| Crystal | Case | Theory | Remark | Apparent activation barrier, referenced to the gas-phase reactant [eV] |
|---|---|---|---|---|
| reaction Ru(dmpd)2* → Ru(CH3C(CH)CHC(CH2)CH3)(dmpd)* + H* on Ru(0001) precovered with 5.0 O per nm² | 1.59 nm² cell, dmpd: 2,4-dimethylpentadienyl | RPBE//rev-vdW-DF2 | any barrier to entering the layer is left out | 1.77 |